Simulation summary

Crystal; Symmetry; System; Functional; Remark; Result
HgO; C2/c, No. 15; Au_Hg, 1 in every 18 substituted; r2SCAN+D3(BJ); -; "lattice constant a 6.273 Å; lattice constant b 3.505 Å; lattice constant c 6.493 Å; mean distance from the doped site to its 2 nearest neighbours 2.011 Å; change in volume per atom -2.185 %"
KAg3ZrSe2S2; Cmm2; -; LDA; -; mean electron mass 0.26 m_e
Ca6GaAu7; P1; middle pair; r²SCAN; doubtful: the cells may differ in a second way, such as a distortion that only some of them made, so their differences needn't come from the stated change; interaction energy of the pair (negative for attraction) -0.236 eV
C2HfIn2V3; P3m1, No. 156; (11-20) surface plane, 4.6 Å thick; r2SCAN+rVV10; -; density of states within about 0.2 eV of the Fermi level 0.362 states/eV per atom
BiO2Pr2; I4/mmm, No. 139; -; BEEF-vdW; -; "density of states within about 0.2 eV of the Fermi level 1.984 states/eV per atom; spin polarisation near the Fermi level 91.65 %; largest spin moment on one atom 1.911 μB"
AgBa2Ge3Zn4; P-4m2, No. 115; v_Zn^{0} (site 2 of 3), 40-atom host supercell, chemical potentials taken from the elemental phases; r²SCAN; -; defect formation energy 0.84 eV
C2TiZr; R-3m, No. 166; (11-20) surface plane, 6.4 Å thick; HSE06; -; computed band gap 0.00 eV
AlCMo2; R3m, No. 160; -; r²SCAN; -; "lattice constant a 3.000 Å; lattice constant c 20.32 Å"
Mo4NbTa2Ti; R-3m, No. 166; -; r²SCAN; -; density of states within about 0.4 eV of the Fermi level 0.956 states/eV per atom
Al2CaZn2; I4/mmm, No. 139; (100) surface plane, 6.1 Å thick; PBEsol; -; surface energy 1.20 J/m2
IrPt3Si4; Pm; Ag substituting for Pt (site 3 of 3), 8.33% Ag; r²SCAN; -; density of states within about 0.4 eV of the Fermi level 0.220 states/eV per atom
Y2CuSe; Cmcm; (100) surface, 3.9 Å film; LDA; -; density of states within about 0.2 eV of the Fermi level 1.119 states/eV per atom
CrN4NbTi2; R3m, No. 160; -; r2SCAN+rVV10; -; "density of states within about 0.4 eV of the Fermi level 0.387 states/eV per atom; spin polarisation near the Fermi level 2.07 %; largest spin moment on one atom 2.427 μB"
TaPt; Cmcm; (110) surface, 5.4 Å film; r²SCAN; -; work function 4.16 eV
Fe3AuO; Cmcm; -; PBEsol; -; "density of states within about 0.4 eV of the Fermi level 0.700 states/eV per atom; spin polarisation near the Fermi level -46.30 %; largest spin moment on one atom 2.824 μB"
Fe3Sn7; Im-3m, No. 229; C_i^{0}, 40-site supercell, μ_Sn at the Sn-rich limit; PBEsol; -; defect formation energy 2.57 eV
MoNbSSe3; Pmm2, No. 25; As_S, 1 in every 4 substituted; HISS; -; density of states within about 0.4 eV of the Fermi level 0.296 states/eV per atom
Ti4Ni3PtGe4; P-43m; -; HISS; -; volume 15.2 Å³/atom
Al3As2Sb; P6_3mc, No. 186; (10-10) surface plane, 3.6 Å thick; HSE12s; -; computed smallest direct gap 2.509 eV
Mg5PdAl; P4/mmm; neutral Al vacancy, 56-atom cell, from the pure elements; r²SCAN; doubtful; defect formation energy 0.94 eV
BaCa3Se4; P4/mmm; -; PBEsol; without LO-TO splitting; top optical phonon 228 cm-1
MoSe2Te2V; Pm, No. 6; -; optB86b-vdW; -; "density of states within about 0.4 eV of the Fermi level 0.634 states/eV per atom; spin polarisation near the Fermi level -9.72 %; largest spin moment on one atom 0.465 μB"
Li2Na2PbSb2; R-3m, No. 166; (10-11) surface plane, 8.4 Å thick; optB88-vdW; doubtful: it includes the strain energy of another functional's geometry; surface energy 0.62 J/m2
MgMnSi; P4/nmm, No. 129; (100) surface plane, 5.7 Å thick; HSEsol; -; "density of states within about 0.2 eV of the Fermi level 0.307 states/eV per atom; spin polarisation near the Fermi level 10.72 %"